Simulation summary

tetragonal CaLa4Te5 [I4/mmm, tetragonal] by DFT (LDA) -> density of states within about 0.4 eV of the Fermi energy 0.490 states/eV per atom
monoclinic ClCsF2 [C2/m, monoclinic] by DFT (PBEsol) (remark: doubtful) -> hole conductivity effective mass (directional harmonic mean) 5.403 m0
tetragonal AuGaNi2 [P4/mmm, tetragonal], germanium-for-gallium substitution, 1 of 8 replaced by r2SCAN+SOC (remark: doubtful: it includes the strain energy of another functional's geometry) -> energy of substitution 0.54 eV
tetragonal GeMoSi(100) surface [P4/nmm, tetragonal], 13.6-Å-thick slab by optB88-vdW -> density of states within about 0.2 eV of the Fermi energy 0.288 states/eV per atom